First-principles data

Q: What does harmonic transition-state theory on optB88-vdW//rev-vdW-DF2 give for the reaction H2* → 2 H* on Si-terminated tetragonal WSi2(112) precovered with 12.1 Si per nm² (surface cell area 1.24 nm²) (remark: the same calculation in rev-vdW-DF2 missed its lab check on clean surfaces' barriers; the surface itself rearranges)?
A: The log10 of the rate constant of the forward reaction in s⁻¹ at 200 °C is 0.4, the log10 of the rate constant of the forward reaction in s⁻¹ at 300 °C is 2.0, the log10 of the rate constant of the forward reaction in s⁻¹ at 400 °C is 3.1, the log10 kb (s⁻¹ per site, unit coverages) at 300 °C is 1.0 and the common logarithm of the reaction probability per molecule striking the surface from the gas at 300 °C is -9.5.

Q: What does harmonic transition-state theory on RPBE//rev-vdW-DF2 give for the decomposition of MoO₂Br₂* to MoO₂Br* + Br* over silicon-terminated Mo₃Si(110) with preadsorbed hydrogen (14.8 atoms/nm²) (surface cell area 1.35 nm²) (remark: the layer rearranges into a higher form than its reference, and a lower one may exist; the barrier may be too high, as the path starts above the reactants' lowest state; may be too fast, as any rise to the separated fragments isn't counted)?
A: The log10 of the rate constant of the forward reaction in s⁻¹ at 200 °C is 1.0, the log10 of the rate constant of the forward reaction in s⁻¹ at 300 °C is 3.1 and the log10 of the rate constant of the forward reaction in s⁻¹ at 400 °C is 4.6.

Task: estimate the harmonic transition-state theory on optB88-vdW//rev-vdW-DF2 result for the reaction Rh(CH3C(O)CHC(CH2)O)(CO)2* → Rh(CO)2* + CH3C(O)CHC(CH2)O* on Rh(100) (remark: the same calculation in rev-vdW-DF2 missed its lab check on barriers).
Answer: log10 of the rate constant of the forward reaction in s⁻¹ at 200 °C 8.9, log10 of the rate constant of the forward reaction in s⁻¹ at 300 °C 9.7, log10 of the rate constant of the forward reaction in s⁻¹ at 400 °C 10.2 and log10 kb (s⁻¹ per site, unit coverages) at 300 °C 8.6

Task: estimate the harmonic transition-state theory on RPBE//rev-vdW-DF2 result for the surface reaction cyclo[CH(SiI₃)CHCHCHCH]* -> cyclo[CH(SiI₂)CHCHCHCH]* + I* on Si-terminated ZrSi₂(021) (cell setting with c < a < b).
Answer: log10 of the rate constant of the forward reaction in s⁻¹ at 200 °C 6.1, log10 of the rate constant of the forward reaction in s⁻¹ at 300 °C 7.3, log10 of the rate constant of the forward reaction in s⁻¹ at 400 °C 8.1, log10 kb (s⁻¹ per site, unit coverages) at 300 °C 2.2 and common logarithm of the reaction probability per molecule striking the surface from the gas at 300 °C -13.3

Q: What does harmonic transition-state theory on rev-vdW-DF2 give for the decomposition of Si₂Cl₆* to SiCl₂SiCl₃* + Cl* over silicon-terminated TaSi₂(10-12) with preadsorbed iodine (5.2 atoms/nm²) (surface cell area 1.53 nm²) (remark: this method missed its lab check on clean surfaces' barriers; the saddle has no imaginary mode on a rigid slab; may be too fast, as any rise to the separated fragments isn't counted)?
A: The log10 of the rate constant of the forward reaction in s⁻¹ at 200 °C is -3.1, the log10 of the rate constant of the forward reaction in s⁻¹ at 300 °C is -0.6, the log10 of the rate constant of the forward reaction in s⁻¹ at 400 °C is 1.2 and the log10(reaction probability per collision from the gas) at 300 °C, site blocking by the layer ignored is -12.9.

Q: What does harmonic transition-state theory on r2SCAN+rVV10//rev-vdW-DF2 give for *NH₃ + *Br → *NH₂ + *HBr on ZrAl₃(110) (D0₂₃, Al-terminated) (remark: the same calculation in rev-vdW-DF2 missed its lab check on barriers)?
A: The log10 of the forward rate constant in site⁻¹ s⁻¹ at 200 °C and unit coverages is -4.7, the log10 of the forward rate constant in site⁻¹ s⁻¹ at 300 °C and unit coverages is -1.8, the log10 of the forward rate constant in site⁻¹ s⁻¹ at 400 °C and unit coverages is 0.3 and the log10 kb (s⁻¹ per site, unit coverages) at 300 °C is 7.3.

Task: estimate the harmonic transition-state theory on rev-vdW-DF2 result for the reaction MoH2Cp2* → MoH2(cyclo[CCHCHCHCH])(Cp)* + H* on Mo(321) precovered with 6.6 CO per nm² (surface cell area 1.67 nm²) (remark: this method missed its lab check on clean surfaces' barriers; an adsorbate's ring lies on the surface, and has nearly left its metal; the barrier may be too low, as DFT didn't follow the whole path; DFT didn't follow the whole path; may be too fast, as any rise to the separated fragments isn't counted).
Answer: log10 of the rate constant of the forward reaction in s⁻¹ at 200 °C 8.7, log10 of the rate constant of the forward reaction in s⁻¹ at 300 °C 9.4 and log10 of the rate constant of the forward reaction in s⁻¹ at 400 °C 10.0

Task: estimate the harmonic transition-state theory on RPBE//rev-vdW-DF2 result for the reaction Ni(tmeda)Cl2* + Al* → Ni(tmeda)Cl* + AlCl* on Al/Ni-terminated NiAl(110) precovered with 12.2 Al per nm² (1.64 nm² cell, tmeda: tetramethylethylenediamine) (remark: an adsorbed state may be short-lived; it may split as it lands; the surface itself rearranges; may be too fast, as any rise to the separated fragments isn't counted).
Answer: log10 of the forward rate constant in site⁻¹ s⁻¹ at 200 °C and unit coverages 7.3, log10 of the forward rate constant in site⁻¹ s⁻¹ at 300 °C and unit coverages 8.2 and log10 of the forward rate constant in site⁻¹ s⁻¹ at 400 °C and unit coverages 8.8

Task: estimate the harmonic transition-state theory on rev-vdW-DF2 result for cyclo[CCHCHCH(O)CHCH]* + * → cyclo[CCCHCH(O)CHCH]* + H* over Ir(100) (remark: this method missed its lab check on barriers).
Answer: log10 of the rate constant of the forward reaction in s⁻¹ at 200 °C 8.5, log10 of the rate constant of the forward reaction in s⁻¹ at 300 °C 9.4, log10 of the rate constant of the forward reaction in s⁻¹ at 400 °C 10.0 and log10 kb (s⁻¹ per site, unit coverages) at 300 °C 7.8

Task: estimate the harmonic transition-state theory on RPBE//rev-vdW-DF2 result for AlH₂Cl* → AlH₂* + Cl*, Al/Cu-terminated θ-CuAl₂(101).
Answer: log10 of the rate constant of the forward reaction in s⁻¹ at 200 °C 9.5, log10 of the rate constant of the forward reaction in s⁻¹ at 300 °C 10.1, log10 of the rate constant of the forward reaction in s⁻¹ at 400 °C 10.5, log10 kb (s⁻¹ per site, unit coverages) at 300 °C 11.1 and common logarithm of the reaction probability per molecule striking the surface from the gas at 300 °C 0.0

Task: estimate the harmonic transition-state theory on r2SCAN+rVV10//rev-vdW-DF2 result for the reaction Co(Me-amd)2* → Co(Me-amd)* + Me-amd* on Co/Si-terminated CoSi(100) precovered with 6.4 Cl per nm² (1.56 nm² cell, Me-amd: N,N'-dimethylacetamidinate) (remark: the same calculation in rev-vdW-DF2 missed its lab check on clean surfaces' barriers; the energy of spin polarization is rev-vdW-DF2's; the barrier may be far too high, as the path may not begin at the reactant's lowest pose; no saddle, and the path may rise further; the slab's lower magnetic state isn't used; may be too fast, as any rise to the separated fragments isn't counted; may be bound too weakly, as this method favours another spin; DFT didn't follow the whole path).
Answer: log10 of the rate constant of the forward reaction in s⁻¹ at 200 °C 6.9, log10 of the rate constant of the forward reaction in s⁻¹ at 300 °C 8.0 and log10 of the rate constant of the forward reaction in s⁻¹ at 400 °C 8.8

Q: What does harmonic transition-state theory on optB88-vdW//rev-vdW-DF2 give for the TiSi₂(131) surface step C₂H₅(ad) → CH₃CH(ad) + H(ad) (Strukturbericht C54, Si/Ti-terminated, cell edges a < b < c) (remark: the same calculation in rev-vdW-DF2 missed its lab check on barriers)?
A: The log10 of the rate constant of the forward reaction in s⁻¹ at 200 °C is 6.4, the log10 of the rate constant of the forward reaction in s⁻¹ at 300 °C is 7.5, the log10 of the rate constant of the forward reaction in s⁻¹ at 400 °C is 8.3 and the log10 kb (s⁻¹ per site, unit coverages) at 300 °C is 5.9.

Q: What does harmonic transition-state theory on optB88-vdW//rev-vdW-DF2 give for the reaction WHCp2* → WH(Cp)* + (Cp)* on W(110) (remark: the same calculation in rev-vdW-DF2 missed its lab check on barriers; an adsorbate's ring lies on the surface, and has nearly left its metal)?
A: The log10 of the rate constant of the forward reaction in s⁻¹ at 200 °C is 10.7, the log10 of the rate constant of the forward reaction in s⁻¹ at 300 °C is 11.0 and the log10 of the rate constant of the forward reaction in s⁻¹ at 400 °C is 11.3.

Q: What does harmonic transition-state theory on r2SCAN+rVV10//rev-vdW-DF2 give for the reaction AlH2I* → AlHI* + H* on Al/Cu-terminated η2-CuAl(001) (axes b < c < a) (remark: the same calculation in rev-vdW-DF2 missed its lab check on barriers; a lower path, on which other bonds change too, may exist; the barrier may be too low, as DFT didn't follow the whole path)?
A: The log10 of the rate constant of the forward reaction in s⁻¹ at 200 °C is 5.2, the log10 of the rate constant of the forward reaction in s⁻¹ at 300 °C is 6.6, the log10 of the rate constant of the forward reaction in s⁻¹ at 400 °C is 7.6, the log10 kb (s⁻¹ per site, unit coverages) at 300 °C is 8.0 and the common logarithm of the reaction probability per molecule striking the surface from the gas at 300 °C is 0.0.

Q: What does harmonic transition-state theory on optB88-vdW//rev-vdW-DF2 give for splitting of chemisorbed CH₃CH₂CH₂ into adsorbed CH₃CH₂CH and a hydrogen adatom on Al-terminated Ni₂Al₃(10-11) (remark: the same calculation in rev-vdW-DF2 missed its lab check on barriers)?
A: The log10 of the rate constant of the forward reaction in s⁻¹ at 200 °C is -1.1, the log10 of the rate constant of the forward reaction in s⁻¹ at 300 °C is 1.3, the log10 of the rate constant of the forward reaction in s⁻¹ at 400 °C is 3.0 and the log10 kb (s⁻¹ per site, unit coverages) at 300 °C is 0.2.

Q: What does harmonic transition-state theory on RPBE//rev-vdW-DF2 give for the formation of NiCl* and Cl* from NiCl₂* on the Ni/Si-terminated NiSi(111) slab with H preadsorbed at an areal density of 2.6 nm⁻² (surface cell area 1.16 nm²) (remark: the layer rearranges into a higher form than its reference, and a lower one may exist; it may split as it lands)?
A: The log10 of the rate constant of the forward reaction in s⁻¹ at 200 °C is 7.3, the log10 of the rate constant of the forward reaction in s⁻¹ at 300 °C is 8.2 and the log10 of the rate constant of the forward reaction in s⁻¹ at 400 °C is 8.9.